Task: estimate the LAK on r²SCAN geometries result for an O atom (bonded to 1 In, 1 Ga and 1 Zn at 1.85 to 2.14 Å) in low-density a-InGaZnO4 model with ρ = 5.53 g·cm⁻³ (quenched sample no. 3, free of defects) (remark: such values missed their lab check; a learned potential made the glass).
Answer: ¹⁷O quadrupole coupling constant (C_Q) 4.90 MHz